How well do first-principles methods describe ErAgTe2 (P-421m)?

Density. Calculations give 8.1 g/cm³ with HSE06+D3, 7.71 g/cm³ with r2SCAN+rVV10, 7.789 g/cm³ with PBEsol and 7.53 g/cm³ with HSE06. Measurements give 7.6 g/cm³ (tetragonal, AgGdTe2 type, single crystal, X-ray).